First-principles data

Compound  Space group  Case  Method  Remark  Result
a-InGaZnO₄ model prepared by cooling at 3 K/ps  -  Ga atom (bonded to 4 O; 3.25 Å from the defect) at interstitial H (charge -1; as H on metal; nearest metals In at 1.8 Å, Ga at 2.7 Å, Zn at 2.9 Å, Ga at 2.9 Å and In at 2.9 Å)  HSE06 on r2SCAN geometries  such values missed their lab check; a learned potential made the glass; usually not the lowest form at this charge; includes a lasting rearrangement of the glass  nuclear quadrupole coupling constant C_Q of ⁷¹Ga 28.4 MHz
alpha-quartz SiO2  P3221  N on O's site next to N on O's site, charge -1, spin 1/2, about C1 symmetry, nucleus: O with 2 Si at 1.60 to 1.64 Å, 5.05 Å from the atom with the most spin  HSE06 hybrid DFT  HSE06, which gave the structure, may spread the hole too far  ¹⁷O A-tensor eigenvalue of smallest magnitude -3.71 MHz; ¹⁷O principal hyperfine coupling constant (middle by magnitude) -3.87 MHz; ¹⁷O A-tensor eigenvalue of largest magnitude -6.74 MHz; core spin-polarisation contribution to A_iso(¹⁷O) 0.61 MHz